Calculated properties

crystal  space group  system  functional  remark  result
HfZrO4  Pc  interstitial N, net spin 1 μB at charge +4 and 0 μB at charge +3, in a metastable form at charge +3  HSE06  one charge is never the lowest (negative U); an unsure charge correction; such values missed their lab check  effective vibrational energy ħΩ of the charge +4 state along the +4/+3 configuration coordinate 34 meV; Franck–Condon shift d$_{FC}$ in charge state +3, from the geometry of charge state +4 1.96 eV; mean number of phonons emitted (Huang–Rhys factor) on relaxing in charge state +3 from the charge +4 geometry 44; effective vibrational energy ħΩ of the charge +3 state along the +4/+3 configuration coordinate 41 meV; PL band width W(0 K) for electron capture by the +4 state 0.66 eV
alpha-alumina  -  N-for-O substitution, net spin moment: 0 μB for charge +3, 1 μB for charge +2  r²SCAN  it has rearranged away from the named sites; one charge would lose its carrier to a band; such values missed their lab check  effective vibrational energy ħΩ of the charge +3 state along the +3/+2 configuration coordinate 75 meV; Franck–Condon shift d$_{FC}$ in charge state +2, from the geometry of charge state +3 4.95 eV; mean number of phonons emitted (Huang–Rhys factor) on relaxing in charge state +2 from the charge +3 geometry 96; effective vibrational energy ħΩ of the charge +2 state along the +3/+2 configuration coordinate 49 meV; PL band width W(0 K) for electron capture by the +3 state 1.30 eV
monoclinic HfO2  P21/c  Al on Hf's site next to Al on Hf's site, net spin 1 μB at charge -1 and 0 μB at charge -2, in a metastable form at charge -2  r²SCAN  one charge is never the lowest (negative U); such values missed their lab check  effective vibrational energy ħΩ of the charge -1 state along the -1/-2 configuration coordinate 29 meV; Franck–Condon shift d$_{FC}$ in charge state -2, from the geometry of charge state -1 1.62 eV; mean number of phonons emitted (Huang–Rhys factor) on relaxing in charge state -2 from the charge -1 geometry 38; effective vibrational energy ħΩ of the charge -2 state along the -1/-2 configuration coordinate 39 meV; PL band width W(0 K) for electron capture by the -1 state 0.55 eV
InGaZnO4  P2/m  Li on Zn's site next to N on O's site, with its cations ordered, on the O site with 2 Ga + 2 Zn neighbours at a mean 2.03 Å, net spin 2 μB at charge +2 and 1 μB at charge +1, in a metastable form at charge +1  r²SCAN  one charge is never the lowest (negative U); such values missed their lab check  effective vibrational energy ħΩ of the charge +2 state along the +2/+1 configuration coordinate 20 meV; Franck–Condon shift d$_{FC}$ in charge state +1, from the geometry of charge state +2 1.33 eV; mean number of phonons emitted (Huang–Rhys factor) on relaxing in charge state +1 from the charge +2 geometry 43; effective vibrational energy ħΩ of the charge +1 state along the +2/+1 configuration coordinate 27 meV
zinc-blende GaP  F-43m  vacancy of P, net spin 1 μB at charge +2 and 0 μB at charge +1  HSE06  one charge is never the lowest (negative U); such values missed their lab check  effective vibrational energy ħΩ of the charge +2 state along the +2/+1 configuration coordinate 10 meV; Franck–Condon shift d$_{FC}$ in charge state +1, from the geometry of charge state +2 0.60 eV; mean number of phonons emitted (Huang–Rhys factor) on relaxing in charge state +1 from the charge +2 geometry 50; effective vibrational energy ħΩ of the charge +1 state along the +2/+1 configuration coordinate 12 meV; PL band width W(0 K) for electron capture by the +2 state 0.16 eV
monoclinic ZrO2  P21/c  Ba on Zr's site, net spin 0 μB at charge 0 and 1 μB at charge -1  HSE06  one charge is never the lowest (negative U); such values missed their lab check  effective vibrational energy ħΩ of the charge 0 state along the 0/-1 configuration coordinate 56 meV; effective vibrational energy ħΩ of the charge -1 state along the 0/-1 configuration coordinate 35 meV
GaN (gallium nitride)  -  Ge–Li complex (Ge$_\text{Ga}$–Li$_\text{Ga}$), net spin moment: 2 μB for charge +1, 1 μB for charge 0  r²SCAN  one charge would lose its carrier to a band; such values missed their lab check  effective vibrational energy ħΩ of the charge +1 state along the +1/0 configuration coordinate 21 meV; Franck–Condon shift d$_{FC}$ in charge state 0, from the geometry of charge state +1 0.28 eV; mean number of phonons emitted (Huang–Rhys factor) on relaxing in charge state 0 from the charge +1 geometry 5.4; effective vibrational energy ħΩ of the charge 0 state along the +1/0 configuration coordinate 36 meV
zircon-type ZrSiO$_{4}$  -  Al-for-Si substitution, net spin moment: 1 μB for charge 0, 0 μB for charge -1  HISS  the same atoms are lower as another defect; such values missed their lab check  effective vibrational energy ħΩ of the charge 0 state along the 0/-1 configuration coordinate 38 meV; Franck–Condon shift d$_{FC}$ in charge state -1, from the geometry of charge state 0 1.57 eV; mean number of phonons emitted (Huang–Rhys factor) on relaxing in charge state -1 from the charge 0 geometry 33; effective vibrational energy ħΩ of the charge -1 state along the 0/-1 configuration coordinate 43 meV; PL band width W(0 K) for electron capture by the 0 state 0.65 eV
rhombohedral LaAlO3  R-3c  Ca on La's site, net spin 2 μB at charge +1 and 1 μB at charge 0  DD-r²SCAN  such values missed their lab check  effective vibrational energy ħΩ of the charge +1 state along the +1/0 configuration coordinate 29 meV; Franck–Condon shift d$_{FC}$ in charge state 0, from the geometry of charge state +1 1.21 eV; mean number of phonons emitted (Huang–Rhys factor) on relaxing in charge state 0 from the charge +1 geometry 30; effective vibrational energy ħΩ of the charge 0 state along the +1/0 configuration coordinate 35 meV; PL band width W(0 K) for electron capture by the +1 state 0.57 eV
β-Si3N4  P63/m  Hf on Si's site next to Mg on Si's site, net spin 1 μB at charge +1 and 0 μB at charge 0, in a metastable form at charge 0  DD-r²SCAN  such values missed their lab check  effective vibrational energy ħΩ of the charge +1 state along the +1/0 configuration coordinate 58 meV; Franck–Condon shift d$_{FC}$ in charge state 0, from the geometry of charge state +1 0.98 eV; mean number of phonons emitted (Huang–Rhys factor) on relaxing in charge state 0 from the charge +1 geometry 13; effective vibrational energy ħΩ of the charge 0 state along the +1/0 configuration coordinate 67 meV; PL band width W(0 K) for electron capture by the +1 state 0.66 eV
ZnO (zinc oxide)  -  Cu-for-Zn substitution, net spin moment: 2 μB for charge +1, 1 μB for charge 0  r²SCAN  such values missed their lab check  effective vibrational energy ħΩ of the charge +1 state along the +1/0 configuration coordinate 26 meV; Franck–Condon shift d$_{FC}$ in charge state 0, from the geometry of charge state +1 0.43 eV; mean number of phonons emitted (Huang–Rhys factor) on relaxing in charge state 0 from the charge +1 geometry 10; effective vibrational energy ħΩ of the charge 0 state along the +1/0 configuration coordinate 31 meV; PL band width W(0 K) for electron capture by the +1 state 0.35 eV
CaF2  Fm-3m  vacancy of Ca, net spin 0 μB at charge 0 and 1 μB at charge -1  r²SCAN  one vibration describes it poorly; such values missed their lab check  effective vibrational energy ħΩ of the charge 0 state along the 0/-1 configuration coordinate 34 meV; mean number of phonons emitted (Huang–Rhys factor) on relaxing in charge state -1 from the charge 0 geometry 130; effective vibrational energy ħΩ of the charge -1 state along the 0/-1 configuration coordinate 30 meV
hexagonal lanthanum oxide  -  Cu-for-La substitution, net spin moment: 1 μB for charge +1, 0 μB for charge 0  HSE06  it has rearranged away from the named sites; the same atoms are lower as another defect; such values missed their lab check  effective vibrational energy ħΩ of the charge +1 state along the +1/0 configuration coordinate 21 meV; Franck–Condon shift d$_{FC}$ in charge state 0, from the geometry of charge state +1 1.16 eV; mean number of phonons emitted (Huang–Rhys factor) on relaxing in charge state 0 from the charge +1 geometry 41; effective vibrational energy ħΩ of the charge 0 state along the +1/0 configuration coordinate 24 meV; PL band width W(0 K) for electron capture by the +1 state 0.47 eV
rutile titanium dioxide  -  Pd-for-Ti substitution, net spin moment: 1 μB for charge +1, 0 μB for charge 0  HSE06  the same atoms are lower as another defect; depends on the cell's size; such values missed their lab check  effective vibrational energy ħΩ of the charge +1 state along the +1/0 configuration coordinate 29 meV; Franck–Condon shift d$_{FC}$ in charge state 0, from the geometry of charge state +1 1.03 eV; mean number of phonons emitted (Huang–Rhys factor) on relaxing in charge state 0 from the charge +1 geometry 29; effective vibrational energy ħΩ of the charge 0 state along the +1/0 configuration coordinate 30 meV; PL band width W(0 K) for electron capture by the +1 state 0.49 eV
bixbyite In2O3  Ia-3  Mg on In's site next to a vacancy of O, on the In site with 6 O neighbours at a mean 2.19 Å, net spin 1 μB at charge +2 and 0 μB at charge +1, in a metastable form at charge +1  DD-r²SCAN  such values missed their lab check  effective vibrational energy ħΩ of the charge +2 state along the +2/+1 configuration coordinate 29 meV; Franck–Condon shift d$_{FC}$ in charge state +1, from the geometry of charge state +2 1.46 eV; mean number of phonons emitted (Huang–Rhys factor) on relaxing in charge state +1 from the charge +2 geometry 36; effective vibrational energy ħΩ of the charge +1 state along the +2/+1 configuration coordinate 38 meV; PL band width W(0 K) for electron capture by the +2 state 0.55 eV
β-Ga2O3  C2/m  Hf on Ga's site next to a vacancy of Ga, on the Ga site with 4 O neighbours at a mean 1.84 Å and the Ga site with 4 O neighbours at a mean 1.84 Å, net spin 2 μB at charge 0 and 1 μB at charge -1  r²SCAN  it has rearranged away from the named sites; one charge is never the lowest (negative U); such values missed their lab check  effective vibrational energy ħΩ of the charge 0 state along the 0/-1 configuration coordinate 32 meV; Franck–Condon shift d$_{FC}$ in charge state -1, from the geometry of charge state 0 0.83 eV; mean number of phonons emitted (Huang–Rhys factor) on relaxing in charge state -1 from the charge 0 geometry 19; effective vibrational energy ħΩ of the charge -1 state along the 0/-1 configuration coordinate 34 meV; PL band width W(0 K) for electron capture by the 0 state 0.41 eV